Computed values

- H-terminated Si(110) (one H per surface Si atom), etch step (*Si)SiF3 + HF(g) → *SiH + SiF4(g) (HF breaking the last Si-Si back bond; once the site has reacted with 2 HF), in-plane cell area of 1.25 nm²: r²SCAN+rVV10 (remark: not checked against measurements; may include the relief of strain in an etched pit) reaction energy (from the separated reactants to the separated products) -2.59 eV, reaction energy (from the separated reactants to the adsorbed products, before desorption) -2.83 eV, desorption energy of the gaseous product 0.23 eV
- W-terminated WC-type WC(0001) / fcc Cu(111) junction, stack given from the bottom upwards, 3:4 matched surface cells, coherency strain up to 0.1%, azimuthal misorientation 30° between successive crystals' close-packed rows: r²SCAN (remark: an idealized interface) net Bader charge per area of the lower WC 2.3 e/nm², net Bader charge per area of the upper Cu -2.3 e/nm²